{"formula": "zinc-blende InSb", "sg": "F-43m", "case": "Ru substituting for In, 1 in 16", "xc": "GGA-PBEsol", "remark": "doubtful: the moment doesn't fit the electron count, so bands are partly filled on this k-mesh", "net spin magnetisation per cell [Bohr magnetons]": 0.750, "maximum local spin moment [Bohr magnetons]": 0.305}
{"formula": "orthorhombic MoIn2SbO8", "sg": "Cmmm", "case": "V_O (q = 0) (next to 2 In and 1 Sb), periodic cell with 24 atoms", "xc": "r²SCAN", "remark": "not the ground state", "net spin magnetisation per cell [Bohr magnetons]": 2, "maximum local spin moment [Bohr magnetons]": 0.559}
{"formula": "zircon-type ZrSiO4", "case": "H_O, on 1 of 24 sublattice sites", "xc": "WC", "net spin magnetisation per cell [Bohr magnetons]": 1, "maximum local spin moment [Bohr magnetons]": 0.354}
{"formula": "orthorhombic Ti2TaPt3", "sg": "Imma", "case": "Mn_Ti (next to 8 Pt, 2 Ta and 2 Ti), on 1 of 12 sublattice sites", "xc": "GGA-PBEsol", "remark": "doubtful", "net spin magnetisation per cell [Bohr magnetons]": 1.348}
{"formula": "ferroelectric LiTaO3", "sg": "R3c", "case": "Te_Ta, doped with 25% tellurium", "xc": "GGA-PBEsol", "remark": "doubtful", "net spin magnetisation per cell [Bohr magnetons]": 0.321, "maximum local spin moment [Bohr magnetons]": 0.050}
{"formula": "orthorhombic KH2N", "sg": "P21212", "case": "V_N (q = 0), periodic cell with 32 atoms", "xc": "LDA", "remark": "doubtful: the moment doesn't fit the electron count, so bands are partly filled on this k-mesh", "net spin magnetisation per cell [Bohr magnetons]": 0.531, "maximum local spin moment [Bohr magnetons]": 0.013}
{"formula": "trigonal SrMn2F6", "sg": "P-31m", "case": "Li_i (q = 0), periodic cell with 27 atoms", "xc": "GGA-PBEsol", "remark": "doubtful: the moment doesn't fit the electron count, so bands are partly filled on this k-mesh", "net spin magnetisation per cell [Bohr magnetons]": 29.52, "maximum local spin moment [Bohr magnetons]": 4.343}
{"formula": "rhombohedral InGaZnO4", "sg": "R3m", "case": "Ag_In, on 1 of 4 sublattice sites", "xc": "r²SCAN+rVV10", "net spin magnetisation per cell [Bohr magnetons]": 2, "maximum local spin moment [Bohr magnetons]": 0.757}
{"formula": "triclinic CdAl2S3Se", "sg": "P1", "case": "P_Se, on 1 of 5 sublattice sites", "xc": "r²SCAN", "net spin magnetisation per cell [Bohr magnetons]": 1, "maximum local spin moment [Bohr magnetons]": 0.480}
{"formula": "cubic Nb4SnSe8", "sg": "F-43m", "case": "Sb_Sn, on 1 of 4 sublattice sites", "xc": "r²SCAN+D3(BJ)-ATM", "remark": "doubtful: the moment doesn't fit the electron count, so bands are partly filled on this k-mesh", "net spin magnetisation per cell [Bohr magnetons]": 3.754, "maximum local spin moment [Bohr magnetons]": 0.339}
{"formula": "stannite-type Cu2CdSnTe4", "case": "Mn_Cu, doped with 10% manganese", "xc": "LDA", "remark": "doubtful: the moment doesn't fit the electron count, so bands are partly filled on this k-mesh", "net spin magnetisation per cell [Bohr magnetons]": 4.75, "maximum local spin moment [Bohr magnetons]": 4.550}
{"formula": "Ca2Al2O5", "sg": "Ima2", "case": "Zr substituting for Ca, 1 in 8", "xc": "BEEF-vdW", "net spin magnetisation per cell [Bohr magnetons]": 1.999, "maximum local spin moment [Bohr magnetons]": 0.963}